First-principles data

compound  symmetry  method  result  lab value
brookite titanium dioxide  No. 61  PBEsol  hole effective mass (harmonic mean over directions) 1.452 m_e  TiO2 (anatase, I41/amd): hole mass = 0.8 m_e (298 K)
Ta2W2SSe7  No. 156  LDA  average volume per atom 19.8 Å^3/atom  -